Vacancy-mediated Sc diffusion in hexagonal Ti3SiC2 (space group #194) (substitutional on the Si site, paired with V_Si) was studied in DFT (r2SCAN), where its net atomic charge of Sc from Bader analysis, lowest-energy state equals 0.88 e, its Sc magnetic moment in the lowest-energy configuration equals 0.3 μB, its defect relaxation volume in the ground state equals 7.9 Å^3, its closest Sc-Ti contact in the lowest-energy structure equals 2.76 Å and its closest Sc-Si contact in the lowest-energy structure equals 2.95 Å.